Computed values

Crystal; Space group; Functional; Result; lab value
La2Rh5B4; Fmmm; r²SCAN; "density 8.85 g/cm³; energy above competing phases -18 meV/atom; cohesive energy 6.20 eV/atom; states at Fermi level 0.34 per eV per atom"; -
Zn2NI; Pnma; r2SCAN+rVV10; "density 5.78 g/cm³; energy above competing phases -60 meV/atom; cohesive energy 2.76 eV/atom"; -
In2ZrBr6; P4/mnc; vdW-DF-cx; "density 4.77 g/cm³; energy above competing phases 7 meV/atom"; -
CaCuSi; P63/mmc; r²SCAN; "density 3.63 g/cm³; cohesive energy 3.97 eV/atom; states at Fermi level 0.809 per eV per atom"; -
LiAgO2; I4_122; r2SCAN+rVV10; "density 5.34 g/cm³; energy above competing phases 27 meV/atom; cohesive energy 3.51 eV/atom"; -
Ag2BrCl; P4/mmm; r2SCAN+rVV10; "density 6.18 g/cm³; energy above competing phases 7 meV/atom; cohesive energy 2.83 eV/atom"; -
NaLiPt2Al2; P-3m1; r2SCAN+rVV10; "density 8.81 g/cm³; cohesive energy 4.41 eV/atom; states at Fermi level 0.295 per eV per atom"; -
ScAlCO; P6_3mc; r²SCAN; "density 3.58 g/cm³; energy above competing phases -36 meV/atom; cohesive energy 6.45 eV/atom"; -
LaRuSi3; I4mm; r²SCAN; "density 5.94 g/cm³; energy above competing phases 4 meV/atom; cohesive energy 5.58 eV/atom; states at Fermi level 0.37 per eV per atom"; -
SmCoC2; Amm2; r²SCAN; "density 7.72 g/cm³; energy above competing phases 16 meV/atom; states at Fermi level 0.33 per eV per atom"; -
BaCl2·H2O; Pnma; r²SCAN; "density 3.32 g/cm³; energy above competing phases 1 meV/atom; cohesive energy 4.03 eV/atom"; density = 3.28 g/cm³ (orthorhombic)
PuCoSb2; P4/nmm; r²SCAN; "density 9.90 g/cm³; energy above competing phases 17 meV/atom; cohesive energy 3.81 eV/atom; states at Fermi level 0.56 per eV per atom"; -
NbS2; P-6m2; optB86b-vdW; "density 4.18 g/cm³; states at Fermi level 0.908 per eV per atom"; NbS2 (phase not stated): density = 4.4 g/cm³
AgCu2PS4; Pmn2_1; r²SCAN; "density 4.43 g/cm³; energy above competing phases -2 meV/atom; cohesive energy 3.57 eV/atom"; -
Li2BaGeSe4; I-42m; r2SCAN+rVV10; "density 4.41 g/cm³; energy above competing phases -27 meV/atom; cohesive energy 3.88 eV/atom"; density = 4.431 g/cm³ (tetragonal, calculated from X-ray cell)
LiCaPtSb; F-43m; r²SCAN; "density 7.92 g/cm³; cohesive energy 3.83 eV/atom; states at Fermi level 0.02 per eV per atom"; -